Calculations on Ba2CaB2S6 (space group C2/m, no. 12) (at 300 K) with r²SCAN yield a κL along a of 1.5 W m⁻¹ K⁻¹, a LTC along the b-axis of 1.3 W m⁻¹ K⁻¹ and a κL,c of 1.1 W m⁻¹ K⁻¹.
Calculations on MgNi2AsO6 (space group P1, no. 1) (at 600 K) with r²SCAN+U yield a κL of 6.9 W m⁻¹ K⁻¹, a lattice thermal conductivity κ_pure of isotopically pure material of 6.9 W m⁻¹ K⁻¹, a lattice thermal conductivity including grain-boundary scattering (100 nm grains) of 5.1 W m⁻¹ K⁻¹, a lattice thermal diffusivity αL of 1.7 mm²/s, an isochoric heat capacity per unit volume of 3.95 MJ/(m³ K) and a heat-capacity-weighted anharmonic linewidth-to-frequency ratio in percent of 2.7.